Computed values

## rhombohedral Ba$_2$IKO$_6$ [R$\bar{3}$, no. 148], F$_\text{i}^{×}$ defect, supercell size: 30 atoms, reference: pure elements
HSE06 results
remark: doubtful: it includes the strain energy of another functional's geometry
defect formation energy: -0.25 eV